First-principles data

An ordered monolayer of the carboxylic acid C12H22O2 (R-COOH → RCOO* + H*, R = undec-10-enyl, H* on a surface anion) on rutile TiO₂, clean (110) surface (packing density 3.49 molecules/nm², 2 per supercell) was studied in rev-vdW-DF2 (remark: this kind of calculation missed its lab check; sensitive to the slab's thickness; such tilts were far too large; protons moved, so the layer isn't quite the equation's product), where its average tail tilt angle from the surface normal equals 52.5 degrees.
Within rev-vdW-DF2, an ordered monolayer of the sulfonic acid C6H6O3S (R-SO3H → RSO3* + ½ H2, R = phenyl) on pristine NiAl(110) (packing density 3.46 molecules/nm², 2 per supercell) (remark: this kind of calculation missed its lab check; such tilts were far too large) is found to have an average tail tilt angle from the surface normal of 52 degrees.
An ordered monolayer of the alkyne C10H18 (Si-H* + R-C≡CH → Si-CH=CHR*, R = octyl) on Si(110) surface whose outermost atoms are each bonded to one terminal H (packing density 4.79 molecules/nm², 2 per supercell) was studied in rev-vdW-DF2 (remark: this kind of calculation missed its lab check; such tilts were far too large), where its average tail tilt angle from the surface normal equals 28.5 degrees.